crystal; symmetry; system; method; remark; result; experiment
CsRbOsO4; I-4; -; DFT (LDA); -; calculated band gap 1.28 eV; -
L10 PdMn; P4/mmm, no. 123; -2.25% uniaxial strain parallel to [110]; DFT (LDA); -; "density of states within about 0.4 eV of the Fermi level 0.656 states/eV per atom; largest spin moment on one atom 3.466 μB; energy relative to the unstrained cell 4.238 meV/atom; uniaxial stress, positive in tension -4.085 GPa"; unstrained PdMn (CuAuI type, P4/mmm): ordered moment 4.4 μB (for Mn, 298 K, neutron diffraction)
Cd4RbP2As; R-3m, no. 166; -; DFT-r2SCAN; -; "lattice constant a 4.407 Å; lattice constant c 37.16 Å; density 5.356 g/cm³; mean distance to the nearest neighbour 2.727 Å"; -
Ag2NiO2 (silver nickel oxide); R-3m, no. 166; -; DFT-HSE06; doubtful: it relaxed to a cell whose proportions differ from the given one's by over 8%; net magnetic moment 0.26 μB/atom; -
SrBiO3 (strontium bismuth oxide); R3, no. 146; -; N12; -; calculated band gap 1.86 eV; -
BaMg3La2 intermetallic; P4/mmm, no. 123; -4.5% uniaxial strain parallel to [110]; AM05; without LO-TO splitting; highest zone-center phonon frequency 220 cm-1; -
Al5N2PAs2; R3m; -; DFT-PBEsol; -; lowest optical phonon at the zone centre (negative if imaginary) 50.97 cm⁻¹; -
Al2GaP2As; I-4m2, no. 119; under biaxial strain of +1.5% in the (001) plane; r2SCAN+D3(BJ); -; volume 21.4 Å³/atom; -
CdBe7S5Se3; P3m1; +0.5% biaxial strain in the (0001) plane; DFT-HSE06; -; calculated smallest direct gap 3.052 eV; -
ordered In0.2Al0.8As0.8Sb0.2; R3m, no. 160; -; DFT-PBEsol; without LO-TO splitting; highest zone-center phonon frequency 372 cm-1; -
Sc2ZrN (scandium zirconium nitride); Immm, no. 71; -; DFT-PBEsol; -; formation energy -0.99 eV/atom; -
K2PbSeSO8; R3m; -; DFT-r2SCAN; -; volume 14.6 Å³/atom; -